Task: estimate the SCAN+rVV10 result for Ni7Au2 [P-62m].
Answer: density of states N(E) averaged over approximately EF ± 0.2 eV 0.888 states/eV per atom, spin polarisation near the Fermi level -63.53 % and max. atomic spin moment ms 0.815 μB

Q: What does PBEsol give for tetragonal spinel ZnV2O4 (at 4 GPa)?
A: The volume change is -1.941 %.